When AlI3* dissociation to AlI2* and I* on the Al/Ir-terminated IrAl(110) surface with 15.6 preadsorbed Ir atoms per nm² (supercell area of 1.02 nm²) is calculated with rev-vdW-DF2, the aluminum-iodine distance in the activated complex (bond being broken) is 3.63 angstrom, the rigid-slab imaginary frequency at the first-order saddle point, given as a positive number is 20 cm⁻¹, the Q_ads^TS (Bader, net) is 1.12 e and the ZPVE correction to the forward barrier height is -0.01 eV.